Computed values

Task: estimate the r2SCAN + T-matrix and Boltzmann transport result for the Alᵢ defect in cubic boron monophosphide (+3 charge state, 1 × 10²⁰ defects per cm³, at 300 K within the relaxation time approximation, excluding scattering by free carriers) (remark: this method missed its lab check on dopants that give free carriers).
Answer: phonon frequency (below which 50% of the heat is carried) 3.9 THz and phonon mean free path (below which 50% of the heat is carried) 840 nm

Task: estimate the HSE06 ΔSCF on r2SCAN+rVV10 geometries result for an O atom (in a molecule with no bond to the surface; bonded to C; accepting 2 H bonds from O) of intact adsorbed tBuCOOH on amorphous SiO2 with 4.1 OH per nm² (coverage 0.69 per nm²) (remark: not checked against measurements; one small patch, and a learned potential made the glass; the surface is metastable, as it has a lower form).
Answer: core-level O 1s binding-energy shift (relative to O bonded to C in gaseous tBuCOOH) 0.25 eV

Task: estimate the DD-PBE0 result for N_O in amorphous Ga-Zn oxide (Ga:Zn = 1:5) (site: O, original coordination: 4 Zn (1.89, 1.94, 1.96, 2.19 Å)) (remark: a learned potential made the glass; not checked against measurements, and a related check on crystals missed; a single hole may be bound too weakly; one site in one model).
Answer: effective correlation energy U -0.03 eV

Q: What does optB88-vdW//rev-vdW-DF2 give for the step in which adsorbed Al(C₂H₅)₃ and adsorbed RhCl₃ react to give adsorbed Al(C₂H₅)₃Cl and adsorbed RhCl₂ on Al/Rh-terminated RhAl(110) (remark: this method puts whole depositions too far uphill)?
A: The reaction energy (each species adsorbed separately) is -0.43 eV.